DFT results

Compound; Space group; Case; Functional; Remark; Result
monoclinic CsH4MnO2F4; C2/c, monoclinic; -; LDA+U; -; calculated energy gap between occupied and unoccupied states 2.028 eV
cubic BaSi2; -; gold dopant on a silicon site (Au_Si), 1 in every 16 substituted; optB86b-vdW; -; calculated energy gap between occupied and unoccupied states 0.000 eV
trigonal Pt2Sn3S8Se2; P3m1, trigonal; arsenic dopant on a sulfur site (As_S) (site 5 of 8), 1 in every 24 substituted; TM; -; calculated energy gap between occupied and unoccupied states 0.000 eV
monoclinic ordered Mg0.5Zn0.5Se; Cm, monoclinic; nickel dopant on a zinc site (Ni_Zn) (site 1 of 2), +0.8% (10-10) biaxial strain ({211} of the parent cubic lattice), 1 out of 8 replaced; DD-r2SCANH; -; "calculated energy gap between occupied and unoccupied states 2.624 eV; net μ_spin per cell 2 μB; largest atomic spin magnetic moment 1.625 μB"
orthorhombic CaLiSb; Pnma, orthorhombic; nickel dopant on a lithium site (Ni_Li), 1 in every 8 substituted; HSE12s; -; "calculated energy gap between occupied and unoccupied states 0.838 eV; largest atomic spin magnetic moment 0.978 μB"
trigonal ordered In0.375Ga0.5Al0.125N; P3m1, trigonal; neutral vacancy on the indium sublattice (V_In) (site 1 of 3), 48 atoms/cell; GGA-PBEsol; doubtful: the moment doesn't fit the electron count, so bands are partly filled on this k-mesh; calculated energy gap between occupied and unoccupied states 0.000 eV
α-MgLiN; F-43m, cubic; lead dopant on a lithium site (Pb_Li), 1 in every 16 substituted; HSE; -; calculated energy gap between occupied and unoccupied states 0.000 eV
hexagonal ZnFrAs; P6_3/mmc, hexagonal; neutral vacancy on the zinc sublattice (V_Zn), 24 atoms/cell; GGA-PBEsol; -; calculated energy gap between occupied and unoccupied states 0.000 eV
tetragonal ordered In0.75Ga0.25N; I-42m, tetragonal; -; SCAN+rVV10; -; calculated energy gap between occupied and unoccupied states 0.177 eV
K2Hg2AsSb; P3m1; -; HSE12s; -; calculated energy gap between occupied and unoccupied states 0.000 eV
CaMgP; I4/mmm; -; LDA; -; calculated energy gap between occupied and unoccupied states 0.000 eV
monoclinic ordered InP0.4Sb0.6; Cm, monoclinic; neutral antimony antisite on the indium site (Sb_In) (site 3 of 5), 40 atoms/cell; r2SCAN+D4; -; calculated energy gap between occupied and unoccupied states 0.000 eV
tetragonal ordered Mg0.5Zn0.5O; P-4m2, tetragonal; neutral vacancy on the magnesium sublattice (V_Mg), 32 atoms/cell; HISS; -; "calculated energy gap between occupied and unoccupied states 1.531 eV; net μ_spin per cell 2 μB; largest atomic spin magnetic moment 0.483 μB"
rhombohedral CaSb; R3m, rhombohedral; bismuth dopant on an antimony site (Bi_Sb) (site 2 of 2), 1 in every 16 substituted; r²SCAN; -; calculated energy gap between occupied and unoccupied states 0.000 eV
orthorhombic HgAg2GeS2Se2; Fmm2, orthorhombic; chlorine dopant on a selenium site (Cl_Se), 1 in every 8 substituted; r2SCAN-L; -; calculated energy gap between occupied and unoccupied states 0.000 eV
tetragonal Bi2O2Te; I4/mmm, tetragonal; antimony dopant on a bismuth site (Sb_Bi), 5.56% Sb doping; GGA-PBEsol; -; calculated energy gap between occupied and unoccupied states 0.059 eV